1. Ti-alloyed polar Pca2₁ Hf0.5Zr0.5O2 with Ti on 6.25% of cation sites, (111) film biaxially strained by +1%, one Hf15Zr15Ti2O64 SQS, P reversal in 32 f.u., lowest path found, path unconstrained: PBEsol (remark: not checked against measurements) switching barrier 45.2 meV per formula unit
2. Sn-doped polar orthorhombic (Pca2_1) HfO2 with Sn on 3.12% of the cation sites and uncompensated vacancies on 1.56% of the O sites, no applied stress, Hf31SnO63 quasirandom supercell (one configuration), homogeneous reversal via polar-spacer layer interchange: r2SCAN (remark: not checked against measurements; another path to the same state is lower) switching barrier 65.1 meV per formula unit
3. polar orthorhombic (Pca21) Hf0.5Zr0.5O2 with Mg on 6.25% of the cation sites and compensating vacancies on 3.12% of the O sites, stress-free, one quasi-random Hf15Zr15Mg2O62 cell, uniform polarization reversal through the tetragonal structure: HSE06 on r2SCAN+rVV10 geometries (remark: not checked against measurements; the tetragonal structure is distorted) switching barrier 33.3 meV per formula unit
4. gallium-doped Hf0.5Zr0.5O2 in the polar Pca2_1 phase, Ga on 6.25% of cation sites with compensating V_O on 1.56% of O sites, film orientation (001), biaxial strain -1%, one Hf15Zr15Ga2O63 SQS, switching path: uniform, via Pbcm, oxygen through the cation planes: HSE06 on r2SCAN+rVV10 geometries (remark: not checked against measurements) switching barrier 162.3 meV per formula unit
5. polar orthorhombic (Pca21) ZrO2 with Gd on 3.12% of the cation sites, Sc on 3.12% of the cation sites and compensating vacancies on 1.56% of the O sites, stress-free, one quasi-random Zr30GdScO63 cell, uniform polarization reversal with oxygen crossing the cation planes, through Pbcm: r2SCAN (remark: not checked against measurements) switching barrier 142.7 meV per formula unit, energy of the reversed state relative to the start, with the dopants left in place 2.8 meV per formula unit, spontaneous polarization (half the charge switched along c) 67.4 μC/cm²
6. wurtzite GaN with 16.7% In on the cation sublattice, zero stress, single Ga40In8N48 SQS, lowest-energy unconstrained switching path found, 48 f.u. reversed: r2SCAN (remark: not checked against measurements) switching barrier 113.5 meV per formula unit
7. P6_3mc GaN, ε = -2% (biaxial), (0001) film, collective wurtzite-to-wurtzite inversion via the layered-hexagonal geometry: r2SCAN+rVV10 (remark: not checked against measurements) switching barrier 705.4 meV per formula unit
8. polar o-Hf0.5Zr0.5O2 co-doped on the cation sublattice with Sc (3.12%) and Ta (3.12%), zero stress, single Hf15Zr15ScTaO64 SQS, lowest-energy unconstrained switching path found, 32 f.u. reversed: r2SCAN (remark: not checked against measurements) switching barrier 61.3 meV per formula unit
9. polar orthorhombic (Pca21) Hf0.5Zr0.5O2, (111) film at +1% biaxial strain, one quasi-random Hf16Zr16O64 cell, uniform polarization reversal with oxygen crossing the cation planes, through Pbcm: PBEsol (remark: not checked against measurements) switching barrier 161.7 meV per formula unit, spontaneous polarization (half the charge switched along c) 68.3 μC/cm²
10. calcium-doped HfO2 in the polar Pca2_1 phase, Ca on 3.12% of cation sites with compensating V_O on 1.56% of O sites, (111) film biaxially strained by 0%, one Hf31CaO63 SQS, P reversal in 32 f.u., lowest path found, path unconstrained: PBEsol (remark: not checked against measurements) switching barrier 50.4 meV per formula unit
11. wurtzite GaN with 50% In on the cation sublattice, 0 GPa, one Ga24In24N48 quasirandom supercell, spatially uniform +P to −P switching through P6_3/mmc: PBEsol (remark: not checked against measurements) switching barrier 364.4 meV per formula unit, energy of the reversed state relative to the start, with the dopants left in place 0.6 meV per formula unit, spontaneous polarization (half the charge switched along c) 118.9 μC/cm²
12. wurtzite AlN with Y on 25% of the cation sites, stress-free, one quasi-random Al36Y12N48 cell, uniform polarization reversal through the layered hexagonal structure: HSE06 on r2SCAN+rVV10 geometries (remark: not checked against measurements) switching barrier 226.5 meV per formula unit
13. wurtzite AlN with 16.7% Sc on the cation sublattice, zero stress, single Al40Sc8N48 SQS, lowest-energy unconstrained switching path found, 48 f.u. reversed: HSE06 on r2SCAN+rVV10 geometries (remark: not checked against measurements) switching barrier 73.7 meV per formula unit
14. polar orthorhombic (Pca21) Hf0.5Zr0.5O2 with Te on 6.25% of the cation sites, stress-free, one quasi-random Hf15Zr15Te2O64 cell, lowest unconstrained path found for polarization reversal in 32 formula units: r2SCAN (remark: not checked against measurements) switching barrier 54.6 meV per formula unit
15. lanthanum-doped Hf0.5Zr0.5O2 in the polar Pca2_1 phase, La on 12.5% of cation sites with compensating V_O on 3.12% of O sites, zero stress, one Hf14Zr14La4O62 SQS supercell, coherent switching, oxygen moving across the cation planes, Pbcm pathway: LDA (remark: not checked against measurements; includes an atom's hop to another site) switching barrier 172.9 meV per formula unit, energy of the reversed state relative to the start, with the dopants left in place 52.6 meV per formula unit, spontaneous polarization (half the charge switched along c) 74.8 μC/cm²
16. wurtzite GaN with 8.33% Lu on the cation sublattice, (0001) film biaxially strained by -1%, one Ga44Lu4N48 SQS, P reversal in 48 f.u., lowest path found, path unconstrained: PBEsol (remark: not checked against measurements) switching barrier 105.2 meV per formula unit
17. polar orthorhombic (Pca21) Hf0.5Zr0.5O2 with V on 6.25% of the cation sites and N on 3.12% of the anion sites, zero stress, single Hf15Zr15V2O62N2 SQS, lowest-energy unconstrained switching path found, 32 f.u. reversed: HSE06 on r2SCAN+rVV10 geometries (remark: not checked against measurements) switching barrier 46.5 meV per formula unit
18. Pca2_1 HfO2:Mo with 6.25% Mo and 3.12% charge-compensating vacancies, both on the cation sublattice, no applied stress, Hf29Mo2O64 quasirandom supercell (one configuration), homogeneous reversal via polar-spacer layer interchange: r2SCAN (remark: not checked against measurements; another path to the same state is lower) switching barrier 50.6 meV per formula unit
19. wurtzite Al0.75Sc0.25N with 33.3% Ga on the cation sublattice, 0 GPa, one Al20Ga16Sc12N48 quasirandom supercell, spatially uniform +P to −P switching through P6_3/mmc: r2SCAN (remark: not checked against measurements) switching barrier 214.1 meV per formula unit, energy of the reversed state relative to the start, with the dopants left in place 3.5 meV per formula unit
20. orthorhombic Pca2_1 Hf0.5Zr0.5O2 with Al and Ga on 3.12% and 3.12% of the cation sites and compensating V_O on 1.56% of the O sites, σ = 0, Hf15Zr15AlGaO63 SQS (one configuration), homogeneous P reversal through P4_2/nmc: HSE06 on r2SCAN+rVV10 geometries (remark: not checked against measurements; the tetragonal structure is distorted) switching barrier 43.3 meV per formula unit
21. wurtzite GaN with 8.33% Gd on the cation sublattice, (0001) film biaxially strained by +1%, one Ga44Gd4N48 SQS, P reversal in 48 f.u., lowest path found, path unconstrained: HSE06 on r2SCAN+rVV10 geometries (remark: not checked against measurements) switching barrier 87.8 meV per formula unit
22. barium-doped HfO2 in the polar Pca2_1 phase, Ba on 3.12% of cation sites with compensating V_O on 1.56% of O sites, (001) thin film, in-plane biaxial strain -2%, one Hf31BaO63 quasirandom supercell, homogeneous ferroelectric switching with the path passing through the tetragonal polymorph: r2SCAN (remark: not checked against measurements; the tetragonal structure is distorted) switching barrier 98.2 meV per formula unit, energy of the reversed state relative to the start, with the dopants left in place 59.8 meV per formula unit, spontaneous polarization (half the charge switched along c) 52.3 μC/cm²
23. wurtzite GaN with La on 16.7% of the cation sites, (0001) film at -3% biaxial strain, one quasi-random Ga40La8N48 cell, lowest unconstrained path found for polarization reversal in 48 formula units: r2SCAN+rVV10 (remark: not checked against measurements) switching barrier 74.1 meV per formula unit
24. wurtzite AlN with 12.5% Sc on the cation sublattice, zero stress, single Al42Sc6N48 SQS, lowest-energy unconstrained switching path found, 48 f.u. reversed: PBEsol (remark: not checked against measurements) switching barrier 77.8 meV per formula unit
25. orthorhombic Pca2_1 HfO2 with La and Ce on 6.25% and 3.12% of the cation sites and compensating V_O on 1.56% of the O sites, no applied stress, Hf29La2CeO63 quasirandom supercell (one configuration), homogeneous reversal via polar-spacer layer interchange: r2SCAN (remark: not checked against measurements; another path to the same state is lower) switching barrier 57.6 meV per formula unit
26. Sn-alloyed polar Pca2₁ ZrO2 with Sn on 25% of cation sites, zero stress, one Zr24Sn8O64 SQS supercell, coherent switching, oxygen moving across the cation planes, Pbcm pathway: r2SCAN (remark: not checked against measurements) switching barrier 162.3 meV per formula unit, energy of the reversed state relative to the start, with the dopants left in place 1.6 meV per formula unit, spontaneous polarization (half the charge switched along c) 88.3 μC/cm²
27. wurtzite AlN with 41.7% Sc on the cation sublattice, (0001) film biaxially strained by -1%, one Al28Sc20N48 SQS, P reversal in 48 f.u., lowest path found, path unconstrained: r2SCAN+rVV10 (remark: not checked against measurements) switching barrier 61.8 meV per formula unit
28. wurtzite Al0.67Sc0.33N with O on 12.5% of the anion sites and compensating vacancies on 4.17% of the cation sites, stress-free, one quasi-random Al30Sc16N42O6 cell, uniform polarization reversal through the layered hexagonal structure: LDA (remark: not checked against measurements) switching barrier 63.4 meV per formula unit, energy of the reversed state relative to the start, with the dopants left in place 22.0 meV per formula unit
29. hexagonal wurtzite AlN with a cation-site Be fraction of 4.17% and an anion-site O fraction of 4.17%, zero stress, single Al46Be2N46O2 SQS, lowest-energy unconstrained switching path found, 48 f.u. reversed: r2SCAN+rVV10 (remark: not checked against measurements) switching barrier 91.7 meV per formula unit
30. wurtzite AlN with Mg on 25% of the cation sites and Si on 25% of the cation sites, stress-free, one quasi-random Al24Mg12Si12N48 cell, uniform polarization reversal through the layered hexagonal structure: PBEsol (remark: not checked against measurements) switching barrier 229.0 meV per formula unit, energy of the reversed state relative to the start, with the dopants left in place 16.6 meV per formula unit, spontaneous polarization (half the charge switched along c) 132.3 μC/cm²
31. beryllium-doped Hf0.5Zr0.5O2 in the polar Pca2_1 phase, Be on 6.25% of cation sites with compensating V_O on 3.12% of O sites, zero stress, one Hf15Zr15Be2O62 SQS supercell, coherent switching, oxygen moving across the cation planes, Pbcm pathway: HSE06 on r2SCAN+rVV10 geometries (remark: not checked against measurements) switching barrier 203.2 meV per formula unit
32. polar o-Hf0.5Zr0.5O2 co-doped on the cation sublattice with Lu (12.5%) and Ta (12.5%), zero stress, single Hf12Zr12Lu4Ta4O64 SQS, lowest-energy unconstrained switching path found, 32 f.u. reversed: LDA (remark: not checked against measurements) switching barrier 40.8 meV per formula unit